First-principles data

When 4H-ZnS (P63mc starting geometry) is calculated with PW91 (remark: doubtful: it includes the strain energy of another functional's geometry), the total energy with respect to the R3m structure (form 1) is 0.40 meV per atom.